HfVZn2 [Imm2] by DFT (r2SCAN) => formation energy -0.2 eV/atom